First-principles data

## 180° (100) domain wall of tetragonal BaTiO3, ε_xx = ε_yy = -1%, polar axis along z
r2SCAN+rVV10 results
remark: this method missed its lab check
δ_DW (2ξ of tanh profile): 2.2 Å